Computed values

crystal; system; functional; remark; result
low-density a-InGaZnO4 (ρ = 4.75 g/cm³); "O atom (neighbours Zn at 1.85 Å (which has 3 O), Zn at 1.93 Å (4 O), In at 2.04 Å (4 O); 2.91 Å from the defect) at an O vacancy (charge 0; the missing O was bonded to 1 In and 1 Ga; nearest metals In at 1.6 Å, Ga at 1.6 Å, In at 3.2 Å, Zn at 3.6 Å and Ga at 3.8 Å)"; r²SCAN ΔSCF; "not checked against measurements; a learned potential made the glass"; O 1s BE shift vs. mean O BE of the defect-free film 0.44 eV
(101) surface of α-cristobalite SiO2 with 4.9 NH2 groups per nm²; "band of the rock of CH3 bonded to C (the 2nd highest in wavenumber of 4 such; 3 modes per cell) at the reacting site after the step N-H* + Hf(NEtMe)4 → N-Hf(NEtMe)3* + HNEtMe, A_cell = 1.6 nm²"; rev-vdW-DF2; "not checked against measurements; one of several forms of this termination; the product may have lower forms"; integrated IR absorption intensity per cell, polarised along the surface normal 11 km/mol
gaseous GeH(OH); name: hydrido(hydroxo)germanium; binary-encounter-Bethe (BEB) theory on Hartree-Fock orbitals with an ωB97M-V threshold; not checked against measurements; "total electron-impact ionization cross section at 70 eV 5.68 Å²; total electron-impact ionization cross section at 100 eV 5.44 Å²; total electron-impact ionization cross section at 200 eV 4.24 Å²; total electron-impact ionization cross section at 500 eV 2.47 Å²; total electron-impact ionization cross section at 1000 eV 1.49 Å²"
zinc blende SiGe; Si_i, an ordered alloy, charge +1, spin 1/2, about C1 symmetry, nucleus: Si with 3 Ge at 2.35 to 2.49 Å and 1 Si at 2.41 Å, with the most spin; HSE06; "this charge is never the stable one; sensitive to the k-mesh; rough, as it's sensitive to the k-mesh; the isotropic part lacks core polarization"; "smallest-magnitude principal value of the ²⁹Si hyperfine tensor -47.9 MHz; ²⁹Si hyperfine parameter A_2 (principal values ordered by magnitude) -50.6 MHz; ²⁹Si principal hyperfine coupling constant of largest magnitude -179 MHz"
aqueous [Sn(C2H6O7P2)(OH)2(H2O)2]; "octahedral, singlet, ligand bound by 2 phosphoryl O, protonated at alcohol O and phosphoryl O ×2; ligand, in any protonation state: 1-hydroxyethane-1,1-diphosphonate"; B3LYP-D4/C-PCM with no outer waters; -; highest harmonic vibrational frequency 3778 cm^-1
hydroxylated m-HfO2(-111), OH_t = 2.3 nm⁻² and OH_br = 2.3 nm⁻² (t = terminal, br = bridging); "reaction O-H* + O-HfI3* → (O)2HfI2* + HI (later ligand exchange; following O-H* + HfI4 → O-HfI3* + HI; the grafted Hf is bonded to two O and one OH of the surface), lateral cell area of 1.31 nm²"; r²SCAN+rVV10; -; "zero-point energy correction to the activation energy -0.16 eV; ZPE correction to the reaction energy, with separated products as the final state -0.17 eV"
clean (110) surface of molybdenum; "O atom (in CO; bonded to C, and to 2 Mo of the surface) of the adsorbed product of the step CoCp(CO)2 → Co(C5H5)(CO)* + CO*, θ = 0.89 nm⁻²"; PBEsol ΔSCF on r²SCAN+rVV10 geometries; "its lab check passed, but had no case like this; the product may have lower forms"; O 1s core-level binding energy relative to E_F (calibrated against one experimental peak) 531.85 eV
gas-phase reaction Zn(iPr-amd)(C2H5) → ZnH(iPr-amd) + C2H4; iPr-amd: N,N'-diisopropylacetamidinate; transition-state theory on ωB97M(2)//PBE0-D3(BJ) with Lindemann falloff; the same calculation in ωB97M-V missed its lab check on main-group rates; log10(k_uni/s⁻¹) at 300 °C, 100 Pa N2 buffer gas -5.1